Computed values

Calculations on wurtzite manganese selenide with r2SCAN yield a root-mean-square displacement of Mn along one axis at 0 K of 0.053 angstrom and a root-mean-square displacement of Se along one axis at 0 K of 0.047 angstrom.
With r²SCAN+U, we obtain for MnSnO₄ (I-4m2) a root-mean-square displacement of Mn along one axis at 0 K of 0.036 angstrom, a root-mean-square displacement of Sn along one axis at 0 K of 0.030 angstrom and a root-mean-square displacement of O along one axis at 0 K of 0.057 angstrom.
With r²SCAN+rVV10, we obtain for Ba₂BiMnS₅ (Cmc2₁) a root-mean-square displacement of Ba along one axis at 0 K of 0.040 angstrom, a root-mean-square displacement of Bi along one axis at 0 K of 0.037 angstrom, a root-mean-square displacement of Mn along one axis at 0 K of 0.049 angstrom and a root-mean-square displacement of S along one axis at 0 K of 0.058 angstrom.
Calculations on HgCd₅O₆ (C2/m) with r2SCAN yield a root-mean-square displacement of Hg along one axis at 0 K of 0.033 angstrom, a root-mean-square displacement of Cd along one axis at 0 K of 0.037 angstrom and a root-mean-square displacement of O along one axis at 0 K of 0.062 angstrom.